Calculated properties

Calculations on an In atom (neighbours O at 2.12, 2.13, 2.14, 2.15 and 2.31 Å; nearest metal In at 3.43 Å; 4.74 Å from the defect) at an O vacancy (charge +1; the missing O was bonded to 1 In and 2 Ga; nearest metals In at 1.5 Å, Ga at 1.8 Å, Ga at 3.5 Å, Ga at 3.5 Å and In at 3.5 Å) in a-InGaO (In:Ga = 1:1) with r2SCAN meta-GGA (remark: not checked against measurements; a learned potential made the glass; this method's Ga and In couplings were 30 to 70% too small in two measured radicals; the isotropic part lacks core polarization; this form is never the stable one in HSE06) yield an isotropic ¹¹⁵In HFCC of 48.0 MHz, a principal hyperfine parameter Aii of ¹¹⁵In (smallest in magnitude) of 45.9 MHz, a ¹¹⁵In HFCC (intermediate-magnitude principal component) of 46.4 MHz and a largest-magnitude principal value of the ¹¹⁵In hyperfine tensor of 51.7 MHz. Calculations on an In atom (neighbours O at 2.14, 2.17, 2.25, 2.27 and 2.64 Å; nearest metal Zn at 2.84 Å; 1.81 Å from the defect) with the most spin in its sphere at an O vacancy (charge +1; the missing O was bonded to 2 In and 1 Zn; nearest metals Zn at 1.7 Å, In at 1.8 Å, In at 2.3 Å, In at 3.3 Å and Zn at 3.6 Å) in a-InZnO (In:Zn = 1:2) with HSE06 on r²SCAN geometries (remark: not checked against measurements; a learned potential made the glass; this method's Ga and In couplings were 30 to 70% too small in two measured radicals; the isotropic part lacks core polarization; this form is never the stable one in HSE06) yield an isotropic ¹¹⁵In HFCC of 2412 MHz, a principal hyperfine parameter Aii of ¹¹⁵In (smallest in magnitude) of 2331 MHz, a ¹¹⁵In HFCC (intermediate-magnitude principal component) of 2336 MHz and a largest-magnitude principal value of the ¹¹⁵In hyperfine tensor of 2571 MHz. With LAK on r²SCAN geometries, we obtain for an In atom (neighbours O at 2.04, 2.08, 2.17, 2.17 and 2.32 Å; nearest metal In at 3.15 Å; 4.93 Å from the defect) at an O vacancy (charge +1; the missing O was bonded to 1 In, 1 Ga and 2 Zn; nearest metals Zn at 1.9 Å, Ga at 2.0 Å, In at 2.5 Å, Zn at 2.9 Å and Ga at 3.7 Å) in amorphous InGaZnO4 (cooled at 3 K/ps) (remark: not checked against measurements; a learned potential made the glass; the isotropic part lacks core polarization; this form is never the stable one in HSE06) an isotropic ¹¹⁵In HFCC of 109 MHz, a principal hyperfine parameter Aii of ¹¹⁵In (smallest in magnitude) of 105 MHz, a ¹¹⁵In HFCC (intermediate-magnitude principal component) of 105 MHz and a largest-magnitude principal value of the ¹¹⁵In hyperfine tensor of 117 MHz. With HSE06 on r²SCAN geometries, we obtain for an In atom (neighbours O at 2.10, 2.11, 2.14, 2.19 and 2.21 Å; nearest metal Ga at 3.02 Å; 6.35 Å from the defect) at interstitial H (charge 0; as H on metal; nearest metals Zn at 1.7 Å, Zn at 2.6 Å, Ga at 2.9 Å, Ga at 3.2 Å and Zn at 3.3 Å) in a-InGaZnO (In:Ga:Zn = 1:2:1) (remark: a learned potential made the glass; the structure isn't a minimum in HSE06; this method's Ga and In couplings were 30 to 70% too small in two measured radicals; the isotropic part lacks core polarization; this form is never the stable one in HSE06) an isotropic ¹¹⁵In HFCC of 7.4 MHz, a principal hyperfine parameter Aii of ¹¹⁵In (smallest in magnitude) of 6.6 MHz, a ¹¹⁵In HFCC (intermediate-magnitude principal component) of 6.8 MHz and a largest-magnitude principal value of the ¹¹⁵In hyperfine tensor of 9.0 MHz. With HSE06 on r²SCAN geometries, we obtain for an In atom (neighbours O at 2.10, 2.16, 2.16 and 2.24 Å; nearest metal Zn at 3.01 Å; 2.1 Å from the defect) with the most spin in its sphere at an O vacancy (charge +1; the missing O was bonded to 3 In and 1 Zn; nearest metals Zn at 1.7 Å, In at 2.1 Å, In at 2.4 Å, In at 2.7 Å and In at 3.4 Å) in a-InGaZnO (In:Ga:Zn = 3:1:2) (remark: not checked against measurements; a learned potential made the glass; it may ionize in a larger cell; this method's Ga and In couplings were 30 to 70% too small in two measured radicals; the isotropic part lacks core polarization; this form is never the stable one in HSE06) an isotropic ¹¹⁵In HFCC of 3503 MHz, a principal hyperfine parameter Aii of ¹¹⁵In (smallest in magnitude) of 3427 MHz, a ¹¹⁵In HFCC (intermediate-magnitude principal component) of 3435 MHz and a largest-magnitude principal value of the ¹¹⁵In hyperfine tensor of 3647 MHz. With LAK on r²SCAN geometries, we obtain for an In atom (neighbours O at 2.09, 2.10, 2.12, 2.15 and 2.28 Å; nearest metal Zn at 3.01 Å; 4.16 Å from the defect) at interstitial H (charge 0; as H on metal; nearest metals Zn at 1.8 Å, Zn at 1.9 Å, In at 2.1 Å, Zn at 2.1 Å and In at 3.2 Å) in a-InGaZnO (In:Ga:Zn = 5:1:6) (remark: a learned potential made the glass; the structure isn't a minimum in HSE06; the isotropic part lacks core polarization; this form is never the stable one in HSE06) an isotropic ¹¹⁵In HFCC of -50.5 MHz, a principal hyperfine parameter Aii of ¹¹⁵In (smallest in magnitude) of -42.7 MHz, a ¹¹⁵In HFCC (intermediate-magnitude principal component) of -53.4 MHz and a largest-magnitude principal value of the ¹¹⁵In hyperfine tensor of -55.3 MHz. With r2SCAN meta-GGA, we obtain for an In atom (neighbours O at 2.08, 2.14, 2.16, 2.16 and 2.25 Å; nearest metal Zn at 3.07 Å; 4.17 Å from the defect) at an O vacancy holding one H (charge 0; as H on metal; the missing O was bonded to 1 In, 1 Ga and 1 Zn; nearest metals Zn at 1.9 Å, Ga at 1.9 Å, In at 2.2 Å, Ga at 3.3 Å and Ga at 3.8 Å) in amorphous In-Ga-Zn oxide (In:Ga:Zn = 3:2:1) (remark: not checked against measurements; a learned potential made the glass; this method's Ga and In couplings were 30 to 70% too small in two measured radicals; the isotropic part lacks core polarization; this form is never the stable one in HSE06) an isotropic ¹¹⁵In HFCC of 131 MHz, a principal hyperfine parameter Aii of ¹¹⁵In (smallest in magnitude) of 128 MHz, a ¹¹⁵In HFCC (intermediate-magnitude principal component) of 128 MHz and a largest-magnitude principal value of the ¹¹⁵In hyperfine tensor of 138 MHz. With LAK on r²SCAN geometries, we obtain for an In atom (neighbours O at 2.11, 2.13, 2.15 and 2.21 Å; nearest metal Zn at 2.98 Å; 2.12 Å from the defect) at an O vacancy (charge +1; the missing O was bonded to 3 In; nearest metals In at 1.9 Å, In at 2.1 Å, In at 2.7 Å, Zn at 3.2 Å and In at 3.6 Å) in a-InGaZnO (In:Ga:Zn = 3:1:1) (remark: not checked against measurements; a learned potential made the glass; the isotropic part lacks core polarization; this form is never the stable one in HSE06) an isotropic ¹¹⁵In HFCC of 1522 MHz, a principal hyperfine parameter Aii of ¹¹⁵In (smallest in magnitude) of 1443 MHz, a ¹¹⁵In HFCC (intermediate-magnitude principal component) of 1444 MHz and a largest-magnitude principal value of the ¹¹⁵In hyperfine tensor of 1678 MHz. With LAK on r²SCAN geometries, we obtain for an In atom (neighbours O at 2.04, 2.10, 2.10 and 2.32 Å; nearest metal In at 3.16 Å; 1.62 Å from the defect) at an O vacancy holding one H (charge 0; as H on metal; the missing O was bonded to 3 In; nearest metals In at 1.6 Å, In at 2.1 Å, In at 2.4 Å, In at 3.1 Å and In at 3.8 Å) in In2O3 in the amorphous state (remark: not checked against measurements; a learned potential made the glass; the isotropic part lacks core polarization; this form is never the stable one in HSE06) an isotropic ¹¹⁵In HFCC of 1239 MHz, a principal hyperfine parameter Aii of ¹¹⁵In (smallest in magnitude) of 1183 MHz, a ¹¹⁵In HFCC (intermediate-magnitude principal component) of 1187 MHz and a largest-magnitude principal value of the ¹¹⁵In hyperfine tensor of 1345 MHz. Calculations on an In atom (neighbours O at 2.12, 2.15, 2.17, 2.22, 2.39 and 2.54 Å; nearest metal Zn at 2.87 Å; 4.62 Å from the defect) at an O vacancy (charge +1; the missing O was bonded to 1 In and 2 Zn; nearest metals Zn at 2.0 Å, Zn at 2.3 Å, In at 2.3 Å, Ga at 3.3 Å and Ga at 3.5 Å) in a-InGaZnO (In:Ga:Zn = 1:1:2) with r2SCAN meta-GGA (remark: not checked against measurements; a learned potential made the glass; it may ionize in a larger cell; this method's Ga and In couplings were 30 to 70% too small in two measured radicals; the isotropic part lacks core polarization; this form is never the stable one in HSE06) yield an isotropic ¹¹⁵In HFCC of 223 MHz, a principal hyperfine parameter Aii of ¹¹⁵In (smallest in magnitude) of 221 MHz, a ¹¹⁵In HFCC (intermediate-magnitude principal component) of 222 MHz and a largest-magnitude principal value of the ¹¹⁵In hyperfine tensor of 226 MHz. Calculations on an In atom (neighbours O at 2.11, 2.12, 2.14 and 2.16 Å; nearest metal Zn at 2.84 Å; 1.92 Å from the defect) with the most spin in its sphere at an O vacancy (charge +1; the missing O was bonded to 3 In and 1 Zn; nearest metals In at 1.9 Å, Zn at 2.2 Å, In at 2.3 Å, In at 2.4 Å and Ga at 3.3 Å) in amorphous In-Ga-Zn oxide (In:Ga:Zn = 2:1:1) with r2SCAN meta-GGA (remark: not checked against measurements; a learned potential made the glass; this method's Ga and In couplings were 30 to 70% too small in two measured radicals; the isotropic part lacks core polarization; this form is never the stable one in HSE06) yield an isotropic ¹¹⁵In HFCC of 2824 MHz, a principal hyperfine parameter Aii of ¹¹⁵In (smallest in magnitude) of 2749 MHz, a ¹¹⁵In HFCC (intermediate-magnitude principal component) of 2752 MHz and a largest-magnitude principal value of the ¹¹⁵In hyperfine tensor of 2971 MHz. Calculations on an In atom (neighbours O at 2.07, 2.08, 2.11, 2.27 and 2.35 Å; nearest metal In at 2.94 Å; 2.29 Å from the defect) at an O vacancy (charge +1; the missing O was bonded to 4 In; nearest metals In at 2.0 Å, In at 2.3 Å, In at 2.4 Å, In at 2.8 Å and Zn at 3.7 Å) in a-InZnO (In:Zn = 2:1) with HSE06 on r²SCAN geometries (remark: not checked against measurements; a learned potential made the glass; the structure isn't a minimum in HSE06; it may ionize in a larger cell; this method's Ga and In couplings were 30 to 70% too small in two measured radicals; the isotropic part lacks core polarization; this form is never the stable one in HSE06) yield an isotropic ¹¹⁵In HFCC of 54.8 MHz, a principal hyperfine parameter Aii of ¹¹⁵In (smallest in magnitude) of 46.8 MHz, a ¹¹⁵In HFCC (intermediate-magnitude principal component) of 47.7 MHz and a largest-magnitude principal value of the ¹¹⁵In hyperfine tensor of 70.0 MHz. Calculations on an In atom (neighbours O at 2.10, 2.18, 2.19, 2.20, 2.24 and 2.35 Å; nearest metal In at 3.12 Å; 2.69 Å from the defect) at interstitial H (charge 0; as H on metal; nearest metals Zn at 1.8 Å, In at 2.0 Å, In at 2.7 Å, Zn at 2.9 Å and Zn at 3.6 Å) in amorphous In-Ga-Zn oxide (In:Ga:Zn = 5:1:3) with HSE06 on r²SCAN geometries (remark: a learned potential made the glass; the structure isn't a minimum in HSE06; this method's Ga and In couplings were 30 to 70% too small in two measured radicals; the isotropic part lacks core polarization; this form is never the stable one in HSE06) yield an isotropic ¹¹⁵In HFCC of -59.5 MHz, a principal hyperfine parameter Aii of ¹¹⁵In (smallest in magnitude) of -58.1 MHz, a ¹¹⁵In HFCC (intermediate-magnitude principal component) of -59.5 MHz and a largest-magnitude principal value of the ¹¹⁵In hyperfine tensor of -60.9 MHz. Calculations on an In atom (neighbours O at 2.10, 2.11, 2.12, 2.20, 2.30 and 2.39 Å; nearest metal In at 3.15 Å; 5.21 Å from the defect) at an O vacancy (charge +1; the missing O was bonded to 3 In; nearest metals In at 1.7 Å, In at 2.1 Å, In at 2.7 Å, In at 3.0 Å and In at 3.5 Å) in amorphous In-Ga-Zn oxide (In:Ga:Zn = 10:1:1) with r2SCAN meta-GGA (remark: not checked against measurements; a learned potential made the glass; the structure isn't a minimum in HSE06; this method's Ga and In couplings were 30 to 70% too small in two measured radicals; the isotropic part lacks core polarization; this form is never the stable one in HSE06) yield an isotropic ¹¹⁵In HFCC of 65.0 MHz, a principal hyperfine parameter Aii of ¹¹⁵In (smallest in magnitude) of 62.3 MHz, a ¹¹⁵In HFCC (intermediate-magnitude principal component) of 63.0 MHz and a largest-magnitude principal value of the ¹¹⁵In hyperfine tensor of 69.7 MHz.